Calculated properties

crystal; symmetry; system; method; remark; result
AuAgLaSi2; F222; -; PBEsol; -; "DOS within ~0.4 eV of E_F 0.256 states/eV per atom; max. Γ phonon freq. (computed cell) 424.5 cm-1; alloy formation enthalpy from the I4/mmm parent compounds LaAg2Si2 and LaAu2Si2 -12.88 meV per atom"
pyrite-type ruthenium dioxide; -; -; r2SCAN; -; DOS within ~0.4 eV of E_F 0.509 states/eV per atom
AlFeGe; P4/nmm; -; r2SCAN; -; DOS within ~0.4 eV of E_F 0.566 states/eV per atom
Ni2CoPt6Mg3; C2/m; -; AM05; -; "DOS within ~0.4 eV of E_F 0.868 states/eV per atom; spin polarization near the Fermi level -31.18 %; maximum local spin moment 1.774 Bohr magnetons"
WZnSe4; C2/c; under an applied pressure of 1.5 GPa; LDA; -; DOS within ~0.4 eV of E_F 0.334 states/eV per atom
In2Al5N4As3; Cm; on the lattice of In2Ga5N4As3; optB86b-vdW; -; DOS within ~0.4 eV of E_F 0.094 states/eV per atom
ordered In2.5Ga0.5S4; I-4; uniaxial strain ∥ [110]: +1%; r2SCAN+D3(BJ)-ATM; -; "DOS within ~0.4 eV of E_F 0.244 states/eV per atom; strain energy 0.510 meV per atom; longitudinal stress in uniaxial tension (+) or compression (−) 0.690 GPa"
Ni2ZrB2; I4/mmm; -; PBEsol; -; "DOS within ~0.4 eV of E_F 0.565 states/eV per atom; max. Γ phonon freq. (computed cell) 680.8 cm-1"
La3P2S; C2/m; -; r2SCAN; -; DOS within ~0.4 eV of E_F 0.304 states/eV per atom
VTi5C3N3; P3m1; -; PBEsol; -; "DOS within ~0.4 eV of E_F 0.359 states/eV per atom; G_H 210.6 GPa; E_Hill 509.5 GPa; single-crystal elastic constant C11 568.9 GPa; single-crystal elastic constant C12 144.6 GPa; single-crystal elastic constant C13 164.3 GPa"
fluorite-type Sn2Pt; -; -; TPSS; doubtful; DOS within ~0.4 eV of E_F 0.427 states/eV per atom
ZnMgBa2Ge2; P-4m2; -; SG4; -; "DOS within ~0.4 eV of E_F 0.200 states/eV per atom; max. Γ phonon freq. (computed cell) 268.6 cm-1; alloy formation enthalpy from the P4/nmm parent compounds BaMgGe and BaZnGe 10.17 meV per atom"
Zn2AuRhPt2; I4/mmm; -; r2SCAN; -; "DOS within ~0.4 eV of E_F 0.613 states/eV per atom; max. Γ phonon freq. (computed cell) 223.8 cm-1; alloy formation enthalpy from the P4/mmm parent compounds Pt3AuZn2 and Rh3AuZn2 0.053 meV per atom"
VW3Si2C6; P3m1; under an applied pressure of 5 GPa; r2SCAN+SOC; -; DOS within ~0.4 eV of E_F 0.451 states/eV per atom
BiSn3SbSe6; P312; -; r2SCAN+rVV10; -; DOS within ~0.4 eV of E_F 0.141 states/eV per atom
Ag2Sr2PSb; Amm2; -; PBEsol; -; DOS within ~0.4 eV of E_F 0.169 states/eV per atom